[scalar-relativistic PBE0] Cu + Bi system (two neutral atoms in free space), lowest state found, referenced to the free atoms (remark: not checked against measurements; lacks spin-orbit coupling, which matters here): interaction energy (1.8 Å apart) = 3.530 eV, interaction energy (2 Å apart) = 0.023 eV, interaction energy (2.2 Å apart) = -1.351 eV
[scalar-relativistic ωB97M-V] Tc + Ta system (two neutral atoms in free space), lowest state found, referenced to the free atoms (remark: not checked against measurements; lacks spin-orbit coupling, which matters here): interaction energy (1.1 Å apart) = 124.1 eV, interaction energy (1.2 Å apart) = 72.23 eV, interaction energy (1.3 Å apart) = 40.60 eV, interaction energy (1.4 Å apart) = 21.27 eV, interaction energy (1.5 Å apart) = 9.624 eV, interaction energy (1.6 Å apart) = 2.826 eV
[scalar-relativistic ωB97M-V] Sn + I system (two neutral atoms in free space), lowest state found, referenced to the free atoms (remark: not checked against measurements): interaction energy (0.35 Å apart) = 9626.7 eV, interaction energy (0.4 Å apart) = 6740.6 eV, interaction energy (0.45 Å apart) = 4888.1 eV, interaction energy (0.5 Å apart) = 3621.2 eV, interaction energy (0.6 Å apart) = 2047.9 eV, interaction energy (0.7 Å apart) = 1206.5 eV
[scalar-relativistic MP2] Be + La system (two neutral atoms in free space), lowest state found, referenced to the free atoms (remark: not checked against measurements; less sure, as one determinant describes the pair poorly): interaction energy (0.5 Å apart) = 509.5 eV, interaction energy (1.8 Å apart) = 2.832 eV
[scalar-relativistic CCSD(T)] Ru + Xe system (two neutral atoms in free space), lowest state found, referenced to the free atoms (remark: not checked against measurements): interaction energy (1.5 Å apart) = 33.92 eV, interaction energy (1.6 Å apart) = 22.48 eV, interaction energy (1.8 Å apart) = 9.658 eV, interaction energy (2 Å apart) = 3.963 eV, interaction energy (2.2 Å apart) = 1.635 eV, interaction energy (2.4 Å apart) = 0.863 eV
[scalar-relativistic r2SCAN] Pd + Re system (two neutral atoms in free space), lowest state found, referenced to the free atoms (remark: not checked against measurements; lacks spin-orbit coupling, which matters here): interaction energy (1.8 Å apart) = 2.540 eV, interaction energy (2 Å apart) = -1.161 eV, interaction energy (2.2 Å apart) = -2.408 eV
[scalar-relativistic PBE0] N + Rh system (two neutral atoms in free space), lowest state found, referenced to the free atoms (remark: not checked against measurements): interaction energy (0.45 Å apart) = 864.5 eV, interaction energy (0.5 Å apart) = 642.5 eV, interaction energy (0.6 Å apart) = 355.2 eV, interaction energy (0.7 Å apart) = 191.6 eV, interaction energy (0.8 Å apart) = 103.1 eV, interaction energy (0.9 Å apart) = 55.33 eV
[scalar-relativistic MP2] Kr + Ba system (two neutral atoms in free space), lowest state found, referenced to the free atoms (remark: not checked against measurements): interaction energy (0.4 Å apart) = 5408.8 eV, interaction energy (0.45 Å apart) = 3848.2 eV, interaction energy (0.5 Å apart) = 2844.4 eV, interaction energy (0.6 Å apart) = 1660.0 eV, interaction energy (0.7 Å apart) = 993.6 eV, interaction energy (0.8 Å apart) = 607.1 eV
[scalar-relativistic r2SCAN] Sb + Xe system (two neutral atoms in free space), lowest state found, referenced to the free atoms (remark: not checked against measurements): interaction energy (0.8 Å apart) = 790.0 eV, interaction energy (0.9 Å apart) = 506.2 eV, interaction energy (1 Å apart) = 327.1 eV, interaction energy (1.1 Å apart) = 216.4 eV, interaction energy (1.2 Å apart) = 147.2 eV, interaction energy (1.3 Å apart) = 102.5 eV
[scalar-relativistic LDA] Ne + Tl system (two neutral atoms in free space), lowest state found, referenced to the free atoms (remark: not checked against measurements): interaction energy (0.6 Å apart) = 693.6 eV, interaction energy (0.7 Å apart) = 407.8 eV, interaction energy (0.8 Å apart) = 250.8 eV
[scalar-relativistic PBE0] an isolated pair of neutral Ag and Ba atoms, lowest electronic state found, relative to the separate atoms (remark: not checked against measurements): interaction energy (0.35 Å apart) = 9482.6 eV, interaction energy (0.4 Å apart) = 6610.4 eV, interaction energy (0.45 Å apart) = 4774.9 eV, interaction energy (0.5 Å apart) = 3524.0 eV, interaction energy (0.6 Å apart) = 1974.3 eV, interaction energy (0.7 Å apart) = 1151.7 eV
[scalar-relativistic CCSD(T)] Ca + Tc system (two neutral atoms in free space), lowest state found, referenced to the free atoms (remark: not checked against measurements): interaction energy (1.3 Å apart) = 29.83 eV, interaction energy (1.4 Å apart) = 18.54 eV, interaction energy (1.5 Å apart) = 11.33 eV, interaction energy (1.6 Å apart) = 6.878 eV, interaction energy (2.2 Å apart) = 0.307 eV
[scalar-relativistic PBE0] Ne + Sc system (two neutral atoms in free space), lowest state found, referenced to the free atoms (remark: not checked against measurements): interaction energy (2.6 Å apart) = 0.202 eV, interaction energy (2.8 Å apart) = 0.134 eV, interaction energy (3 Å apart) = 0.084 eV, interaction energy (3.25 Å apart) = 0.043 eV
[scalar-relativistic LDA] an isolated pair of neutral C and I atoms, lowest electronic state found, relative to the separate atoms (remark: not checked against measurements): interaction energy (0.5 Å apart) = 687.7 eV, interaction energy (0.6 Å apart) = 394.6 eV, interaction energy (0.7 Å apart) = 237.1 eV, interaction energy (0.8 Å apart) = 149.7 eV, interaction energy (0.9 Å apart) = 97.02 eV, interaction energy (1 Å apart) = 62.92 eV
[scalar-relativistic LDA] Fe + I system (two neutral atoms in free space), lowest state found, referenced to the free atoms (remark: not checked against measurements): interaction energy (2.2 Å apart) = -3.457 eV
[scalar-relativistic PBE0] Cr + Zn system (two neutral atoms in free space), lowest state found, referenced to the free atoms (remark: not checked against measurements): interaction energy (2 Å apart) = 1.288 eV, interaction energy (2.2 Å apart) = 0.298 eV, interaction energy (2.4 Å apart) = -0.127 eV